Relaxed structures from a DFT study of Mg on Si's site at the Si core of the basal 90° Shockley partial in SiC (P63mc)

They can include metastable forms and reference structures, such as a clean host or a free molecule. Learned potentials proposed many of the starting structures, and made any amorphous part.

The defect in the dipole's cell (C448MgSi447, charge -1, net moment 1 μB), relaxed in r2SCAN:
896
Lattice="19.5304 -20.1947 -1.4829 17.7455 20.1947 1.5496 0 0 12.3107" pbc="T T T"
C 7.01 -2.979 -0.084
Si 5.332 -2.254 -0.102
C 19.1 -17.97 -0.026
Si 20.898 -17.346 -0.03
C 20.983 -15.453 -0.007
C 15.688 -15.421 -0.004
Si 17.461 -14.801 -0.002
Si 22.775 -14.829 -0.002
C 17.5 -12.907 0.016
C 22.814 -12.924 0.022
Si 15.738 -12.272 0.018
Si 21.041 -12.288 0.022
Si 26.389 -12.316 0.045
C 10.43 -10.411 0.025
C 15.737 -10.393 0.034
C 21.051 -10.394 0.039
C 26.398 -10.401 0.05
Si 13.963 -9.775 0.035
Si 19.272 -9.759 0.04
Si 24.618 -9.75 0.047
C 8.648 -7.949 0.005
Si 10.42 -7.355 0.037
C 31.805 -5.312 0.035
Si 6.934 -4.852 -0.033
Si 28.167 -4.576 0.036
C 33.719 -2.804 0.005
C 28.152 -2.611 0.006
Si 31.94 -2.147 -0.002
C 13.941 -7.896 0.051
C 19.249 -7.864 0.058
C 24.613 -7.837 0.059
C 29.971 -7.827 0.052
Si 15.697 -7.256 0.059
Si 21.022 -7.231 0.061
Si 26.396 -7.18 0.061
C 10.412 -5.506 0.061
C 15.644 -5.373 0.082
C 20.968 -5.341 0.079
C 26.377 -5.266 0.069
Si 12.139 -4.817 0.083
Si 17.394 -4.725 0.085
Si 22.74 -4.693 0.083
C 12.083 -2.932 0.129
C 17.278 -2.834 0.106
C 22.623 -2.8 0.106
Si 15.484 -2.217 0.119
Si 20.8 -2.184 0.104
Si 26.17 -2.081 0.083
C 15.256 -0.333 0.146
C 20.578 -0.302 0.122
C 25.711 -0.325 0.07
Si 18.776 0.322 0.118
Si 24.035 0.347 0.131
Si 10.32 -2.407 0.155
Si 13.43 0.279 0.194
C 9.896 -0.573 0.452
C 8.309 -0.558 1.1
C 4.435 -2.875 1.449
Si 7.889 -2.391 1.441
C 2.929 -0.319 1.416
C 29.409 -0.159 1.42
Si 4.757 0.292 1.367
C 4.938 2.182 1.431
Si 6.778 2.767 1.438
Si 18.242 -17.332 1.515
C 23.657 -15.473 1.532
C 18.329 -15.441 1.533
Si 14.838 -14.768 1.54
Si 20.11 -14.813 1.535
Si 7.767 -7.35 1.537
C 7.779 -5.493 1.521
C 30.969 -2.739 1.546
Si 2.71 -2.214 1.454
Si 34.659 -2.183 1.536
Si 29.148 -2.059 1.535
C 34.869 -0.29 1.505
Si 36.675 0.334 1.51
Si 31.33 0.413 1.483
C 31.568 2.288 1.522
Si 33.35 2.885 1.528
Si 28.159 3.031 1.537
C 6.82 4.674 1.494
Si 29.956 5.465 1.549
Si 10.429 10.438 1.543
C 15.799 12.311 1.532
C 21.099 12.284 1.534
Si 17.583 12.932 1.529
Si 22.871 12.886 1.535
Si 12.237 12.978 1.532
C 17.642 14.826 1.509
C 22.907 14.764 1.512
Si 14.089 15.49 1.509
Si 19.432 15.452 1.503
C 19.551 17.35 1.473
Si 17.806 17.996 1.477
C 14.862 -12.886 1.556
C 20.152 -12.914 1.557
C 25.488 -12.948 1.576
Si 13.095 -12.265 1.557
Si 18.384 -12.282 1.558
Si 23.712 -12.297 1.567
C 13.09 -10.399 1.571
C 18.389 -10.393 1.575
C 23.724 -10.394 1.582
Si 11.313 -9.804 1.567
Si 16.614 -9.762 1.577
Si 21.942 -9.756 1.581
Si 27.29 -9.749 1.592
C 11.302 -7.941 1.577
C 16.588 -7.873 1.595
C 21.926 -7.854 1.597
C 27.294 -7.825 1.597
Si 13.054 -7.295 1.592
Si 18.352 -7.241 1.6
Si 23.706 -7.212 1.601
Si 29.075 -7.171 1.589
C 13.019 -5.421 1.618
C 18.295 -5.354 1.619
C 23.663 -5.318 1.618
C 29.085 -5.24 1.579
Si 9.541 -4.917 1.601
Si 14.753 -4.75 1.625
Si 20.056 -4.712 1.622
Si 30.908 -4.651 1.569
Si 25.443 -4.646 1.622
C 19.936 -2.821 1.642
Si 18.13 -2.2 1.645
C 10.511 2.085 1.647
C 15.941 2.202 1.644
C 21.259 2.228 1.632
C 26.462 2.494 1.597
Si 12.307 2.769 1.644
Si 17.708 2.836 1.631
Si 23.009 2.864 1.626
C 12.239 4.672 1.601
C 17.618 4.726 1.604
C 22.929 4.757 1.6
C 28.204 4.889 1.552
Si 8.628 5.286 1.56
Si 14.024 5.331 1.599
Si 19.386 5.363 1.599
Si 24.674 5.427 1.59
C 8.637 7.217 1.554
C 13.993 7.239 1.576
C 19.341 7.258 1.578
C 24.645 7.304 1.576
C 29.964 7.334 1.565
Si 12.205 7.864 1.568
Si 17.562 7.878 1.575
Si 22.873 7.892 1.575
Si 28.183 7.923 1.567
C 12.206 9.777 1.55
C 17.551 9.771 1.555
C 22.857 9.767 1.56
Si 15.777 10.408 1.551
Si 21.09 10.396 1.554
Si 26.398 10.381 1.565
C 9.556 -3.086 1.665
C 14.651 -2.858 1.655
C 25.35 -2.758 1.655
Si 12.868 -2.259 1.678
Si 23.499 -2.153 1.65
C 17.922 -0.316 1.659
C 23.236 -0.28 1.693
Si 16.111 0.309 1.675
Si 21.44 0.336 1.665
Mg 26.686 0.449 1.686
C 12.578 -0.376 1.76
Si 10.706 0.186 1.89
Si 7.491 0.207 2.748
C 5.618 -0.36 2.878
Si 20.9 -17.346 3.048
Si 6.934 -4.852 3.045
C 7.01 -2.978 2.993
Si 5.331 -2.254 2.975
C 32.216 -0.256 3.003
Si 2.07 0.321 2.964
Si 34.023 0.352 3.035
C 7.685 2.104 2.967
C 2.24 2.212 2.986
Si 4.054 2.825 2.979
Si 5.93 5.331 3.034
C 14.971 14.844 3.049
C 20.287 14.808 3.046
Si 22.069 15.422 3.042
Si 16.774 15.467 3.044
C 16.888 17.365 3.021
C 19.103 -17.969 3.051
C 20.984 -15.452 3.07
C 15.696 -15.419 3.075
Si 17.466 -14.799 3.077
Si 22.776 -14.828 3.075
C 17.502 -12.905 3.095
C 22.815 -12.924 3.1
Si 15.739 -12.272 3.097
Si 21.042 -12.287 3.099
Si 26.389 -12.316 3.122
C 10.43 -10.41 3.103
C 15.738 -10.392 3.113
C 21.052 -10.393 3.116
C 26.399 -10.401 3.127
Si 13.964 -9.775 3.113
Si 19.272 -9.759 3.118
Si 24.619 -9.75 3.124
C 8.648 -7.949 3.082
C 13.942 -7.896 3.129
C 19.249 -7.864 3.135
C 24.614 -7.837 3.137
C 29.972 -7.828 3.129
Si 10.42 -7.355 3.115
Si 15.697 -7.256 3.137
Si 21.022 -7.231 3.139
Si 26.398 -7.181 3.139
C 10.412 -5.505 3.139
C 31.808 -5.314 3.107
Si 28.176 -4.582 3.124
C 33.727 -2.808 3.079
C 28.172 -2.623 3.11
Si 31.954 -2.146 3.071
Si 28.913 0.59 3.088
C 34.202 2.242 3.062
C 29.02 2.428 3.085
Si 9.546 2.692 3.138
Si 25.61 2.954 3.13
Si 30.774 2.964 3.075
C 9.529 4.625 3.117
C 14.938 4.71 3.144
C 20.281 4.737 3.141
C 25.551 4.838 3.137
C 30.821 4.833 3.089
Si 11.322 5.296 3.131
Si 16.714 5.352 3.138
Si 22.04 5.376 3.134
Si 27.304 5.468 3.094
C 11.311 7.219 3.109
C 16.672 7.252 3.116
C 21.998 7.267 3.116
C 27.299 7.334 3.104
Si 9.531 7.864 3.093
Si 14.887 7.872 3.112
Si 20.224 7.881 3.114
Si 25.522 7.912 3.111
C 9.537 9.786 3.082
C 14.882 9.772 3.092
C 20.208 9.767 3.096
C 25.512 9.776 3.105
Si 13.105 10.417 3.087
Si 18.439 10.403 3.091
Si 23.739 10.385 3.096
C 13.125 12.329 3.071
C 18.457 12.3 3.071
C 23.739 12.26 3.078
Si 14.917 12.946 3.067
Si 20.233 12.918 3.068
C 15.644 -5.373 3.159
C 20.968 -5.341 3.157
C 26.382 -5.267 3.153
Si 12.139 -4.817 3.16
Si 17.393 -4.726 3.162
Si 22.74 -4.693 3.162
C 12.083 -2.932 3.207
C 17.277 -2.834 3.183
C 22.623 -2.803 3.185
Si 10.32 -2.407 3.233
Si 15.484 -2.218 3.196
Si 20.801 -2.187 3.182
Si 26.223 -2.079 3.212
C 15.256 -0.333 3.223
C 20.583 -0.305 3.197
Si 18.78 0.322 3.194
Si 24.131 0.359 3.23
C 13.247 2.171 3.195
C 18.612 2.215 3.173
C 23.894 2.255 3.168
Si 15.024 2.818 3.178
Si 20.369 2.848 3.165
Si 13.43 0.279 3.271
C 25.89 -0.291 3.43
C 9.896 -0.573 3.529
C 8.308 -0.558 4.178
Si 4.757 0.292 4.445
C 4.435 -2.875 4.526
Si 7.889 -2.391 4.519
Si 2.71 -2.214 4.531
C 2.928 -0.318 4.494
C 29.719 -0.215 4.52
C 4.937 2.183 4.509
Si 6.778 2.767 4.516
C 19.551 17.35 4.55
C 18.003 19.892 4.529
Si 18.248 -17.331 4.595
C 23.657 -15.473 4.61
C 18.332 -15.44 4.612
Si 14.836 -14.772 4.616
Si 20.112 -14.812 4.614
C 14.86 -12.889 4.633
C 20.153 -12.914 4.635
Si 13.093 -12.267 4.634
Si 18.384 -12.281 4.637
Si 23.712 -12.297 4.644
C 13.089 -10.401 4.648
Si 11.313 -9.804 4.645
Si 7.766 -7.349 4.615
C 7.778 -5.493 4.598
Si 30.925 -4.664 4.649
C 31.008 -2.768 4.626
Si 34.665 -2.185 4.613
Si 29.219 -2.063 4.613
C 34.875 -0.289 4.58
Si 36.679 0.334 4.586
Si 31.461 0.389 4.571
C 31.6 2.282 4.603
Si 33.367 2.888 4.608
Si 28.162 3.036 4.634
C 6.82 4.674 4.571
C 28.183 4.883 4.633
Si 8.628 5.286 4.637
Si 29.95 5.46 4.63
C 8.637 7.217 4.631
C 29.958 7.329 4.643
Si 12.205 7.864 4.645
Si 28.18 7.925 4.644
C 12.207 9.777 4.628
C 17.551 9.771 4.633
C 22.856 9.768 4.638
Si 10.429 10.438 4.62
Si 15.777 10.407 4.628
Si 21.09 10.396 4.631
Si 26.397 10.382 4.642
C 15.799 12.31 4.609
C 21.099 12.284 4.611
Si 17.583 12.932 4.606
Si 22.871 12.887 4.612
Si 12.238 12.976 4.606
C 17.642 14.825 4.586
C 22.907 14.764 4.589
Si 14.093 15.488 4.585
Si 19.432 15.452 4.58
Si 17.806 17.996 4.553
C 25.488 -12.948 4.654
C 18.389 -10.393 4.654
C 23.725 -10.393 4.659
Si 16.614 -9.762 4.655
Si 21.941 -9.757 4.659
Si 27.291 -9.75 4.67
C 11.302 -7.941 4.654
C 16.588 -7.873 4.673
C 21.926 -7.856 4.675
C 27.296 -7.826 4.675
Si 13.054 -7.295 4.67
Si 18.352 -7.241 4.677
Si 23.705 -7.214 4.679
Si 29.079 -7.174 4.669
C 13.019 -5.421 4.695
C 18.294 -5.355 4.697
C 23.661 -5.323 4.696
C 29.095 -5.245 4.661
Si 9.541 -4.916 4.679
Si 14.752 -4.75 4.703
Si 20.055 -4.713 4.699
Si 25.443 -4.659 4.706
C 9.556 -3.086 4.743
C 14.651 -2.858 4.733
C 19.934 -2.822 4.718
C 25.35 -2.782 4.743
Si 18.129 -2.201 4.722
Si 23.501 -2.157 4.725
C 17.922 -0.316 4.733
Si 21.442 0.336 4.733
C 10.511 2.085 4.724
C 15.941 2.202 4.72
C 21.261 2.228 4.706
C 26.444 2.384 4.704
Si 12.306 2.769 4.721
Si 17.708 2.836 4.707
Si 23.009 2.868 4.696
C 12.238 4.672 4.679
C 17.618 4.726 4.681
C 22.928 4.759 4.677
Si 14.023 5.331 4.677
Si 19.385 5.363 4.675
Si 24.671 5.43 4.664
C 13.993 7.239 4.653
C 19.341 7.257 4.655
C 24.644 7.306 4.655
Si 17.561 7.878 4.652
Si 22.872 7.893 4.652
Si 12.868 -2.259 4.755
C 12.577 -0.376 4.837
C 23.243 -0.278 4.758
Si 16.111 0.309 4.751
Si 26.669 0.524 4.898
Si 10.706 0.186 4.967
Si 7.491 0.207 5.825
C 5.617 -0.36 5.955
Si 2.07 0.321 6.042
Si 28.845 0.548 5.963
C 7.685 2.104 6.045
C 19.106 -17.97 6.132
Si 20.901 -17.346 6.127
C 20.985 -15.452 6.149
Si 6.933 -4.852 6.122
C 7.009 -2.978 6.071
Si 5.331 -2.254 6.053
C 32.275 -0.266 6.108
Si 34.053 0.35 6.13
C 2.24 2.212 6.064
C 34.214 2.241 6.143
C 29.021 2.404 6.146
Si 4.055 2.825 6.057
Si 30.772 2.95 6.146
Si 5.93 5.331 6.112
C 13.125 12.329 6.148
C 18.456 12.3 6.148
Si 14.918 12.945 6.145
Si 20.233 12.918 6.146
C 14.973 14.841 6.126
C 20.287 14.808 6.124
Si 22.068 15.422 6.119
Si 16.775 15.466 6.121
C 16.892 17.364 6.097
C 15.693 -15.422 6.151
Si 17.464 -14.8 6.154
Si 22.777 -14.828 6.153
C 17.501 -12.906 6.172
C 22.815 -12.924 6.178
Si 15.737 -12.273 6.174
Si 21.042 -12.287 6.177
Si 26.389 -12.317 6.2
C 10.43 -10.411 6.181
C 15.737 -10.394 6.19
C 21.052 -10.393 6.195
C 26.399 -10.402 6.205
Si 13.963 -9.776 6.19
Si 19.273 -9.759 6.196
Si 24.619 -9.751 6.202
C 8.648 -7.948 6.16
C 13.941 -7.897 6.207
C 19.249 -7.864 6.213
C 24.615 -7.837 6.215
C 29.974 -7.83 6.208
Si 10.42 -7.355 6.193
Si 15.696 -7.256 6.215
Si 21.022 -7.231 6.217
Si 26.401 -7.184 6.218
C 10.412 -5.505 6.216
C 15.644 -5.373 6.237
C 20.967 -5.342 6.234
C 26.387 -5.271 6.232
C 31.814 -5.321 6.189
Si 12.139 -4.817 6.238
Si 17.393 -4.726 6.239
Si 22.738 -4.694 6.237
Si 28.179 -4.579 6.197
C 33.741 -2.815 6.16
C 28.176 -2.607 6.172
Si 31.975 -2.152 6.153
C 18.61 2.215 6.248
C 23.874 2.258 6.25
Si 9.546 2.692 6.215
Si 20.367 2.848 6.24
Si 25.579 2.964 6.23
C 9.529 4.625 6.194
C 14.937 4.71 6.221
C 20.279 4.737 6.218
C 25.549 4.833 6.207
C 30.818 4.824 6.163
Si 11.322 5.296 6.208
Si 16.713 5.352 6.215
Si 22.037 5.377 6.21
Si 27.3 5.472 6.175
C 11.312 7.219 6.186
C 16.672 7.252 6.194
C 21.997 7.267 6.193
C 27.295 7.334 6.182
Si 9.531 7.864 6.171
Si 14.887 7.872 6.189
Si 20.223 7.881 6.191
Si 25.519 7.915 6.188
C 9.537 9.785 6.16
C 14.882 9.772 6.17
C 20.207 9.768 6.173
C 25.511 9.778 6.182
Si 13.105 10.417 6.164
Si 18.439 10.403 6.168
Si 23.738 10.386 6.174
C 23.738 12.261 6.156
C 12.083 -2.932 6.285
C 17.276 -2.834 6.259
C 22.619 -2.802 6.258
Si 10.32 -2.407 6.31
Si 15.483 -2.218 6.273
Si 20.797 -2.187 6.257
Si 26.219 -2.072 6.269
C 15.254 -0.333 6.299
C 20.581 -0.304 6.268
Si 13.429 0.279 6.348
Si 18.777 0.322 6.268
Si 24.068 0.364 6.313
C 13.247 2.171 6.272
Si 15.023 2.818 6.255
C 25.863 -0.217 6.418
C 9.896 -0.573 6.607
C 8.308 -0.558 7.256
C 29.646 -0.197 7.52
Si 4.756 0.292 7.523
C 4.434 -2.875 7.604
Si 7.889 -2.391 7.596
Si 2.71 -2.214 7.61
C 2.926 -0.318 7.573
Si 31.422 0.386 7.62
C 4.937 2.183 7.587
Si 6.777 2.767 7.594
C 6.82 4.674 7.649
C 19.552 17.349 7.628
Si 17.807 17.996 7.632
C 18.003 19.892 7.609
Si 18.244 -17.332 7.672
C 23.657 -15.473 7.688
C 18.33 -15.441 7.689
Si 14.832 -14.774 7.692
Si 20.11 -14.813 7.691
C 14.858 -12.891 7.71
C 20.152 -12.914 7.712
C 25.488 -12.949 7.732
Si 13.091 -12.269 7.712
Si 18.384 -12.282 7.714
Si 23.712 -12.297 7.722
C 13.089 -10.402 7.725
C 18.389 -10.394 7.731
C 23.725 -10.394 7.737
Si 11.313 -9.804 7.722
Si 16.614 -9.763 7.732
Si 21.942 -9.756 7.737
Si 27.292 -9.752 7.747
C 11.302 -7.941 7.732
Si 7.766 -7.35 7.693
Si 13.054 -7.295 7.747
Si 29.079 -7.174 7.745
C 7.778 -5.493 7.676
C 29.094 -5.242 7.736
Si 30.923 -4.662 7.725
C 31.003 -2.762 7.699
Si 34.67 -2.186 7.694
Si 29.21 -2.051 7.677
C 34.889 -0.292 7.672
Si 36.685 0.333 7.672
C 31.594 2.277 7.675
Si 33.363 2.884 7.683
Si 28.166 3.025 7.693
C 28.181 4.876 7.705
Si 8.628 5.286 7.715
Si 24.666 5.43 7.742
Si 29.948 5.455 7.704
C 8.637 7.217 7.709
C 13.993 7.239 7.731
C 19.34 7.258 7.733
C 24.643 7.304 7.729
C 29.956 7.326 7.72
Si 12.206 7.863 7.723
Si 17.561 7.878 7.729
Si 22.87 7.893 7.729
Si 28.179 7.925 7.722
C 12.208 9.776 7.705
C 17.55 9.771 7.711
C 22.856 9.768 7.715
Si 10.43 10.436 7.699
Si 15.777 10.407 7.706
Si 21.089 10.396 7.709
Si 26.398 10.383 7.72
C 15.799 12.31 7.687
C 21.098 12.284 7.689
Si 17.583 12.931 7.684
Si 22.871 12.887 7.69
Si 12.241 12.973 7.686
C 17.642 14.825 7.664
C 22.907 14.765 7.667
Si 14.099 15.483 7.665
Si 19.432 15.452 7.658
C 16.588 -7.873 7.75
C 21.927 -7.854 7.753
C 27.298 -7.83 7.752
Si 18.352 -7.241 7.755
Si 23.706 -7.212 7.756
C 13.019 -5.421 7.773
C 18.293 -5.355 7.774
C 23.664 -5.317 7.771
Si 9.541 -4.916 7.756
Si 14.753 -4.75 7.781
Si 20.054 -4.713 7.776
Si 25.445 -4.65 7.774
C 9.556 -3.086 7.821
C 14.651 -2.857 7.811
C 19.931 -2.822 7.793
C 25.349 -2.755 7.801
Si 12.868 -2.259 7.833
Si 18.127 -2.2 7.798
Si 23.486 -2.159 7.801
C 17.917 -0.316 7.808
C 23.217 -0.282 7.836
Si 16.108 0.309 7.827
Si 21.421 0.336 7.811
C 10.511 2.085 7.802
C 15.94 2.202 7.797
C 21.251 2.229 7.784
C 26.433 2.394 7.778
Si 12.307 2.769 7.799
Si 17.706 2.836 7.784
Si 22.993 2.873 7.78
C 12.239 4.672 7.756
C 17.617 4.726 7.758
C 22.923 4.761 7.754
Si 14.024 5.331 7.754
Si 19.384 5.363 7.753
C 12.578 -0.376 7.915
Si 10.706 0.186 8.045
Si 26.624 0.543 7.987
Si 7.491 0.207 8.903
C 5.618 -0.36 9.033
Si 28.82 0.551 8.994
C 7.009 -2.978 9.149
Si 5.331 -2.254 9.131
Si 2.069 0.321 9.124
C 7.685 2.104 9.123
C 2.24 2.212 9.144
Si 4.055 2.825 9.135
C 19.099 -17.97 9.21
Si 20.898 -17.347 9.205
C 20.983 -15.453 9.226
C 15.69 -15.423 9.227
Si 17.462 -14.801 9.23
Si 22.776 -14.829 9.231
C 17.5 -12.907 9.249
C 8.648 -7.949 9.238
Si 6.933 -4.852 9.2
C 33.733 -2.812 9.237
C 28.166 -2.607 9.242
Si 31.963 -2.15 9.229
C 32.236 -0.262 9.175
Si 34.031 0.35 9.203
C 34.207 2.24 9.22
C 29.009 2.399 9.212
Si 30.764 2.946 9.216
C 30.814 4.821 9.238
Si 5.93 5.331 9.19
Si 9.532 7.863 9.249
C 9.538 9.784 9.238
C 14.883 9.772 9.248
Si 13.105 10.416 9.243
Si 18.438 10.403 9.246
C 13.126 12.327 9.228
C 18.456 12.3 9.226
C 23.738 12.261 9.234
Si 14.919 12.944 9.224
Si 20.233 12.918 9.224
C 14.975 14.84 9.207
C 20.287 14.808 9.202
Si 22.068 15.422 9.197
Si 16.776 15.465 9.2
C 16.895 17.362 9.178
C 22.814 -12.924 9.255
Si 15.737 -12.273 9.251
Si 21.041 -12.288 9.255
Si 26.389 -12.317 9.278
C 10.43 -10.411 9.258
C 15.737 -10.394 9.267
C 21.051 -10.394 9.272
C 26.399 -10.402 9.283
Si 13.964 -9.775 9.267
Si 19.272 -9.76 9.273
Si 24.619 -9.751 9.28
C 13.942 -7.896 9.284
C 19.249 -7.864 9.29
C 24.614 -7.838 9.292
C 29.973 -7.829 9.286
Si 10.42 -7.355 9.27
Si 15.697 -7.256 9.292
Si 21.021 -7.231 9.294
Si 26.4 -7.185 9.292
C 10.412 -5.506 9.294
C 15.644 -5.373 9.315
C 20.965 -5.342 9.311
C 26.384 -5.274 9.299
C 31.811 -5.318 9.267
Si 12.139 -4.817 9.316
Si 17.393 -4.725 9.318
Si 22.736 -4.695 9.315
Si 28.175 -4.579 9.271
C 17.278 -2.833 9.338
C 22.613 -2.805 9.334
Si 20.791 -2.186 9.334
Si 26.21 -2.078 9.342
C 20.56 -0.304 9.342
Si 18.767 0.322 9.344
C 18.606 2.215 9.326
C 23.865 2.26 9.324
Si 9.546 2.692 9.293
Si 15.024 2.818 9.333
Si 20.362 2.85 9.32
Si 25.568 2.97 9.314
C 9.529 4.625 9.272
C 14.938 4.71 9.299
C 20.277 4.738 9.295
C 25.545 4.837 9.281
Si 11.322 5.296 9.286
Si 16.714 5.352 9.294
Si 22.034 5.379 9.291
Si 27.298 5.469 9.251
C 11.312 7.219 9.264
C 16.673 7.252 9.272
C 21.996 7.269 9.271
C 27.295 7.332 9.259
Si 14.887 7.872 9.267
Si 20.222 7.882 9.269
Si 25.519 7.915 9.265
C 20.207 9.768 9.251
C 25.512 9.778 9.259
Si 23.738 10.386 9.252
C 12.083 -2.932 9.362
Si 10.32 -2.407 9.388
Si 15.483 -2.217 9.351
C 15.256 -0.332 9.378
Si 13.43 0.279 9.426
Si 24.036 0.364 9.39
C 13.247 2.171 9.35
C 25.833 -0.222 9.457
C 9.896 -0.573 9.684
C 8.308 -0.558 10.333
C 29.601 -0.196 10.585
Si 4.758 0.292 10.601
C 4.435 -2.875 10.682
Si 7.889 -2.391 10.674
Si 2.711 -2.214 10.688
C 2.929 -0.319 10.651
Si 31.387 0.39 10.69
C 4.938 2.182 10.665
C 31.585 2.278 10.749
Si 6.778 2.767 10.672
C 6.821 4.674 10.727
C 17.642 14.825 10.743
C 22.907 14.765 10.745
Si 14.095 15.485 10.742
Si 19.432 15.452 10.736
C 19.551 17.35 10.707
Si 17.807 17.996 10.712
C 18.002 19.892 10.694
Si 18.237 -17.333 10.75
C 23.657 -15.473 10.766
C 18.326 -15.442 10.767
Si 14.833 -14.773 10.768
Si 20.108 -14.813 10.769
C 14.86 -12.889 10.787
C 20.151 -12.915 10.789
C 25.488 -12.949 10.809
Si 13.094 -12.266 10.788
Si 18.383 -12.282 10.791
Si 23.712 -12.297 10.8
C 13.09 -10.399 10.802
C 18.388 -10.394 10.809
C 23.724 -10.394 10.814
Si 11.313 -9.804 10.8
Si 16.614 -9.762 10.81
Si 21.941 -9.757 10.814
Si 27.291 -9.75 10.825
C 11.302 -7.941 10.81
C 16.588 -7.873 10.828
C 21.924 -7.857 10.83
C 27.295 -7.825 10.83
Si 7.766 -7.35 10.77
Si 13.054 -7.295 10.825
Si 18.352 -7.241 10.832
Si 23.703 -7.215 10.834
Si 29.076 -7.172 10.822
C 7.779 -5.493 10.754
C 23.657 -5.325 10.848
C 29.088 -5.241 10.812
Si 9.541 -4.917 10.834
Si 25.438 -4.664 10.84
Si 30.916 -4.659 10.802
C 30.99 -2.759 10.775
Si 34.658 -2.184 10.773
Si 29.19 -2.055 10.754
C 34.859 -0.289 10.753
Si 36.671 0.334 10.751
C 26.422 2.39 10.847
Si 33.355 2.883 10.758
Si 28.155 3.023 10.765
C 12.239 4.672 10.834
C 17.617 4.726 10.837
C 22.922 4.763 10.831
C 28.178 4.874 10.78
Si 8.628 5.286 10.793
Si 14.024 5.331 10.832
Si 19.385 5.363 10.832
Si 24.665 5.438 10.82
Si 29.946 5.454 10.781
C 8.637 7.217 10.787
C 13.993 7.239 10.809
C 19.341 7.258 10.811
C 24.642 7.31 10.804
C 29.956 7.325 10.797
Si 12.206 7.864 10.801
Si 17.561 7.878 10.808
Si 22.87 7.895 10.807
Si 28.179 7.923 10.8
C 12.207 9.777 10.784
C 17.551 9.771 10.789
C 22.855 9.769 10.793
Si 10.429 10.437 10.776
Si 15.777 10.407 10.784
Si 21.089 10.397 10.787
Si 26.397 10.381 10.798
C 15.799 12.31 10.766
C 21.098 12.285 10.767
Si 17.583 12.932 10.763
Si 22.871 12.887 10.768
Si 12.24 12.974 10.764
C 13.019 -5.421 10.851
C 18.295 -5.354 10.852
Si 14.753 -4.75 10.858
Si 20.055 -4.712 10.855
C 9.556 -3.086 10.898
C 14.652 -2.857 10.889
C 19.934 -2.82 10.874
C 25.335 -2.792 10.853
Si 12.869 -2.259 10.911
Si 18.129 -2.2 10.878
Si 23.483 -2.155 10.874
C 17.921 -0.315 10.891
C 23.172 -0.28 10.897
Si 16.11 0.309 10.908
Si 21.404 0.337 10.882
C 10.511 2.085 10.88
C 15.941 2.202 10.876
C 21.248 2.231 10.862
Si 12.307 2.769 10.877
Si 17.707 2.836 10.864
Si 22.995 2.873 10.864
C 12.578 -0.376 10.993
Si 10.707 0.186 11.123
Si 26.563 0.529 11.055
Si 7.492 0.207 11.981
C 5.619 -0.36 12.111
Si 28.768 0.576 12.05
Si 2.069 0.32 12.198
C 7.685 2.104 12.201
C 2.239 2.212 12.22
Si 4.054 2.825 12.212
C 32.173 -0.254 12.268
Si 34.002 0.353 12.288
C 34.194 2.241 12.299
C 29.01 2.408 12.282
Si 30.758 2.953 12.289
C 9.529 4.625 12.35
C 30.816 4.826 12.314
C 25.542 4.851 12.348
Si 5.93 5.331 12.267
Si 27.302 5.467 12.334
C 11.312 7.219 12.342
C 16.673 7.252 12.35
C 21.998 7.268 12.35
C 27.298 7.332 12.337
Si 9.531 7.864 12.327
Si 14.887 7.872 12.345
Si 20.224 7.881 12.347
Si 25.521 7.911 12.344
C 9.537 9.785 12.315
C 14.882 9.772 12.326
C 20.208 9.768 12.329
C 25.512 9.775 12.337
Si 13.105 10.417 12.321
Si 18.439 10.403 12.324
Si 23.738 10.385 12.33
C 13.125 12.33 12.306
C 18.457 12.3 12.304
C 23.739 12.26 12.311
Si 14.917 12.946 12.302
Si 20.233 12.918 12.302
C 14.972 14.843 12.286
C 20.287 14.808 12.28
Si 22.069 15.422 12.275
Si 16.774 15.467 12.279
C 16.888 17.366 12.256
C 13.247 2.171 12.428
C 18.609 2.215 12.407
C 23.874 2.256 12.398
Si 9.546 2.692 12.371
Si 15.024 2.818 12.411
Si 20.366 2.848 12.401
Si 25.588 2.977 12.404
C 14.938 4.71 12.377
C 20.28 4.737 12.375
Si 11.322 5.296 12.364
Si 16.714 5.352 12.372
Si 22.039 5.377 12.37
C 18.002 19.892 13.766
